Simulation summary

We ran vdW-DF2 on the (10$\bar{1}$0) surface plane of Mg$_6$Ir$_2$Rh (P$\bar{3}$m1) (thickness t = 7.8 Å) and found that its DOS near E$_F$ (about ±0.2 eV) is 0.387 states/eV per atom.
When the (11$\bar{2}$0) surface plane of Co$_2$BiO$_6$ (P$\bar{3}$1m) (thickness t = 4.9 Å) is calculated with r²SCAN, the DOS near E$_F$ (about ±0.2 eV) is 0.324 states/eV per atom, the near-E$_F$ spin polarization is -69.16 % and the largest atomic spin magnetic moment is 0.949 Bohr magnetons.
When the (100) surface plane of NbCoP (Pnma) (thickness t = 12.1 Å) is calculated with HSEsol, the DOS near E$_F$ (about ±0.2 eV) is 0.466 states/eV per atom.
When Mn (Cmcm) is calculated with r²SCAN, the DOS near E$_F$ (about ±0.2 eV) is 1.155 states/eV per atom.
When the (010) surface of SrZn2Sn2 (P21/m) (9.0 Å film) is calculated with r2SCAN+SOC, the DOS near E$_F$ (about ±0.2 eV) is 0.304 states/eV per atom.
When the (111) surface of Sr2Ca6Ir (Fm-3m) (19.5 Å film) is calculated with r2SCAN+SOC (remark: doubtful), the DOS near E$_F$ (about ±0.2 eV) is 0.792 states/eV per atom.
We ran HISS on the (010) surface of Zr2CrN3 (Immm) (4.5 Å film) and found that its DOS near E$_F$ (about ±0.2 eV) is 0.195 states/eV per atom, its near-E$_F$ spin polarization is -29.91 % and its largest atomic spin magnetic moment is 3.104 Bohr magnetons.
When the (110) surface plane of Ag$_5$Cu (P4/mmm) (thickness t = 8.1 Å) is calculated with HSE (remark: doubtful), the DOS near E$_F$ (about ±0.2 eV) is 0.236 states/eV per atom.
We ran r²SCAN on the (0001) surface plane of Sc$_2$Pd$_2$Sn (R$\bar{3}$m) (thickness t = 14.7 Å) and found that its DOS near E$_F$ (about ±0.2 eV) is 0.578 states/eV per atom.
We ran r²SCAN on the (100) surface plane of SrMgZnGe$_2$ (I$\bar{4}$m2) (thickness t = 4.4 Å) and found that its DOS near E$_F$ (about ±0.2 eV) is 0.334 states/eV per atom.
We ran GGA-PBEsol on the (100) surface plane of YPdBC (P4/nmm) (thickness t = 5.6 Å) and found that its DOS near E$_F$ (about ±0.2 eV) is 0.365 states/eV per atom.
When the (110) surface plane of NbIr$_5$Ga$_4$ (P4/mmm) (thickness t = 6.2 Å) is calculated with GGA-PBEsol (remark: doubtful), the DOS near E$_F$ (about ±0.2 eV) is 0.690 states/eV per atom.
We ran GGA-PBEsol on the (010) surface of CaY2Te3 (Immm) (6.1 Å film) and found that its DOS near E$_F$ (about ±0.2 eV) is 0.720 states/eV per atom.
We ran HSE on the (100) surface plane of YCu$_2$Si$_2$ (I4/mmm) (thickness t = 7.9 Å) and found that its DOS near E$_F$ (about ±0.2 eV) is 0.308 states/eV per atom.
We ran vdW-DF2 on the (110) surface plane of monoclinic V$_6$C$_5$ (C2/m) (thickness t = 12.5 Å) and found that its DOS near E$_F$ (about ±0.2 eV) is 0.625 states/eV per atom.
We ran GGA-PBEsol on the (10-10) surface of Zr2Ni4ZnAl (P-3m1) (14.1 Å film) and found that its DOS near E$_F$ (about ±0.2 eV) is 0.650 states/eV per atom.
When the (10$\bar{1}$0) surface plane of Sc$_6$RhAs$_2$ (P$\bar{6}$2m) (thickness t = 19.0 Å) is calculated with r²SCAN, the DOS near E$_F$ (about ±0.2 eV) is 1.085 states/eV per atom.
We ran DFT-LDA on the (11$\bar{2}$0) surface plane of LaNiCu$_2$ (R3m) (thickness t = 8.2 Å) and found that its DOS near E$_F$ (about ±0.2 eV) is 0.666 states/eV per atom.
When a (001) surface slab of Sc$_3$Zr$_2$Co$_2$ (about 15 Å thick, orientation given in the ordered crystal's axes, with lutetium in place of the outermost scandium) is calculated with MS-PBEl, the DOS near E$_F$ (about ±0.2 eV) is 1.243 states/eV per atom.
When the (110) surface plane of CaZrIr$_2$ (P4/mmm) (thickness t = 11.4 Å) is calculated with r2SCAN+SOC, the DOS near E$_F$ (about ±0.2 eV) is 0.772 states/eV per atom.
When a (101) surface slab of CaGe$_3$ (film thickness ~13 Å) is calculated with r²SCAN, the DOS near E$_F$ (about ±0.2 eV) is 0.379 states/eV per atom.
When a two-dimensional crystal of NbMoS$_4$ (Cm) (2 layers thick) is calculated with rev-vdW-DF2, the DOS near E$_F$ (about ±0.2 eV) is 0.560 states/eV per atom.
When TaPt (P4/mmm) is calculated with DFT-LDA, the DOS near E$_F$ (about ±0.2 eV) is 0.563 states/eV per atom and the Fermi-surface average of v$_F$ is 6.432 10⁵ m/s.
When the (001) surface plane of In$_2$VO$_5$ (Cmcm) (thickness t = 5.1 Å) is calculated with r²SCAN, the DOS near E$_F$ (about ±0.2 eV) is 0.230 states/eV per atom, the near-E$_F$ spin polarization is 61.20 % and the largest atomic spin magnetic moment is 0.610 Bohr magnetons.